Computed values

Within SCAN, WHfN2 (No. 187) (at 8 GPa) is found to have a density of states within about 0.2 eV of the Fermi energy of 0.214 states/eV per atom and an average vF of 2.920 10⁵ m/s.
GeSi3C4 (R3m) was studied in SCAN, where its density of states within about 0.2 eV of the Fermi energy equals 0.083 states/eV per atom.
Within BLYP, MnCoSr2O5 (No. 123) (+1.2% strain applied along the [001] axis) is found to have a density of states within about 0.2 eV of the Fermi energy of 0.660 states/eV per atom, a spin polarization near the Fermi level of -72.99 % and a largest on-site spin moment of 2.908 μ_B.
Within PBEsol, Mo3Hf2C5 (No. 166) ((0001) biaxial strain, ε = +1%) is found to have a density of states within about 0.2 eV of the Fermi energy of 0.481 states/eV per atom, a ΔE vs. the undeformed cell of 3.913 meV/atom and a mean in-plane stress (negative in compression) of 5.335 GPa.